Computed values

Cs2Ga6Ge3Te14 in P-3m1 by r²SCAN+rVV10 → density 5.26 g/cm³, energy above competing phases -42 meV/atom, cohesive energy 3.18 eV/atom; vs measured: density 5.309 g/cm³ (trigonal, X-ray density)
As2CuIn3Se2 in P-4m2 by r²SCAN+rVV10 → density 5.68 g/cm³, energy above competing phases 8 meV/atom, cohesive energy 3.39 eV/atom, states at Fermi level 0.00 per eV per atom
ZrNb2C in Cmmm by r2SCAN → density 7.33 g/cm³, energy above competing phases 82 meV/atom, cohesive energy 6.98 eV/atom, states at Fermi level 0.55 per eV per atom
YVO3 in Pnma by r2SCAN → density 5.56 g/cm³, cohesive energy 6.77 eV/atom
C2HfNb in R-3m by r2SCAN → density 10.38 g/cm³, energy above competing phases -6 meV/atom, cohesive energy 7.89 eV/atom, states at Fermi level 0.31 per eV per atom
Ga4Pr9 in I4/m by r2SCAN → density 6.62 g/cm³, energy above competing phases 5 meV/atom, states at Fermi level 0.82 per eV per atom
B2Ti2Zn in Cmmm by r2SCAN → density 5.45 g/cm³, energy above competing phases 8 meV/atom, cohesive energy 5.40 eV/atom, states at Fermi level 0.28 per eV per atom
Cd3Se2S in Cc by r²SCAN+rVV10 → density 5.36 g/cm³, energy above competing phases 3 meV/atom, cohesive energy 2.82 eV/atom
Se4SrTb2 in Pnma by r2SCAN → density 6.10 g/cm³, energy above competing phases -23 meV/atom; vs measured: density 6.14 g/cm³ (CaFe2O4 type, X-ray density)
G-phase Co16Ge7Ta6 by r2SCAN → density 11.61 g/cm³, energy above competing phases 94 meV/atom, cohesive energy 5.40 eV/atom, states at Fermi level 0.54 per eV per atom
Fe5Ga3 in I4/mmm by r2SCAN → density 7.98 g/cm³, energy above competing phases 89 meV/atom, cohesive energy 4.01 eV/atom, states at Fermi level 0.46 per eV per atom
YIr2P in I41/amd by PBEsol → density 12.34 g/cm³, energy above competing phases -6 meV/atom, states at Fermi level 0.45 per eV per atom